Computed values

1. Cu$_2$HgSnSeTe$_3$ (space group Cm): r²SCAN mean distance from the Sn site to its 4 nearest neighbours 2.754 Å